{"formula": "Co2MoPt4W", "sg": "Amm2, No. 38", "case": "superlattice with a 1 + 1 repeat", "xc": "SevenNet-l3i5 (machine-learned potential)", "Debye temperature from elastic constants [K]": 233.7}